Simulation summary

Formula & Symmetry & Case & Method & Mean outward shift of the defect site's first shell of neighbours [Å] & Largest shift of a host atom [Å] \\
\hline
CdTe$_{2}$Zn & #160 & neutral tellurium antisite on the cadmium site (TeCd) (site 4 of 4), 48-atom cell & GGA-PBEsol & 0.158 & 0.515 \\